DFT (r2SCAN) run on V2O (vanadium oxide) in P-3m1 finished: volume = 10 Å³/atom
DFT-PBEsol run on K2NaLuF6 (potassium sodium lutetium fluoride) in I4/m (remark: doubtful: two programs disagree under PBEsol) finished: hole mass (harmonic mean over directions) = 8.203 m_e